compound, space group, system, functional, shortest distance from V to the nearest V [Å], shortest distance from V to the nearest Si [Å], shortest distance from Si to the nearest Si [Å]
vanadium disilicide, #180, "randomly distributed substitutional Si on V sites, concentration 10% on the vanadium sublattice, 3.2 per 100 sites overall", DFT (PBEsol), 3.04, 2.40, 2.41